First-principles data

Compound, Space group, Theory, Theoretical electronic band gap [eV], lab value
NiMgKAtO6, "P312, trigonal", HSE, 2.43, -
Ca2NiFeO6, C2/m, HSE, 0.00, -
Mo2Sr5N7, "P-1, triclinic", HSE, 2.09, -
FrFe2Se3, Cmcm, HSE, 2.17, -
Pu3Li4SbS8, "R-3m, rhombohedral", r²SCAN, 0.81, -
USrCsBr6, "P-31c, trigonal", HSE, 3.31, -
OsPtBaO6, "P312, trigonal", HSE, 0.83, -
magnesium fluoride (MgF2), "I41/amd, tetragonal", HSE, 9.45, MgF2 (P42/mnm): band gap = 12.0 eV
AlCuNiZr, "P-3m1, trigonal", r²SCAN, 0.00, -
C8H12Cd2O11, "P-1, triclinic", HSE, 6.16, -
antiperovskite rubidium auride oxide, -, HSE, 0.99, -
TlNiInCl6, P312, HSE, 3.82, -
CuLaTe2, "P2/m, monoclinic", HSE, 0.96, -
calcium hexafluorozirconate (CaZrF6), "Cmme, orthorhombic", HSE, 8.64, -
SnBa2, "Pnma, orthorhombic", HSE, 0.36, -
Pt3SrGe2, "P6/mmm, hexagonal", HSE, 0.00, -